Within HSE06 on r2SCAN geometries, an O atom (bonded to 1 In, 1 Ga and 2 Zn at 1.89 to 2.25 Å) in amorphous InGaZnO4 generated with a cooling rate of 3 K/ps (pristine structure from quench run 2) (remark: such values missed their lab check; a learned potential made the glass) is found to have a nuclear quadrupole coupling constant C_Q of ¹⁷O of -1.94 MHz.